DFT results

Task: estimate the r2SCAN on r2SCAN+rVV10 geometries result for the reaction Ca-O + H2 → Ca-H + H-O of one molecule with one Ca-O bond in amorphous phase of CaMgSi₂O₆ (a single bond of length 2.31 Å selected for low TS energy, target Ca bound to 6 O, departing O bound to 1 Si plus 2 Ca at 108° and 132° from the bond) (remark: barely checked against measurements; a learned potential made the glass; other bonds change too; probably about 0.2 eV too low, to judge by coupled cluster on molecules; the search is unsure in glasses with a metal; the attacked bond doesn't fully break).
Answer: TS energy (relative to the isolated molecule and bare glass) 1.01 eV and reaction barrier measured from the molecule's most stable state beside the bond 0.92 eV